Calculated properties

HISS gives interstitial N in beta-Ga2O3 (C2/m) (net spin 1 μB at charge +4 and 0 μB at charge +3) (remark: the same atoms are lower as another defect; the host also self-traps holes; such values missed their lab check) a vertical photoionization energy (hole release from charge +4) of 3.30 eV.

r2SCAN-D4//PBE0-D3(BJ) predicts that the gas-phase reaction PMe2(SiMe3) → PMe2 + SiMe3 has a bond dissociation enthalpy at 298 K of 275.5 kJ/mol.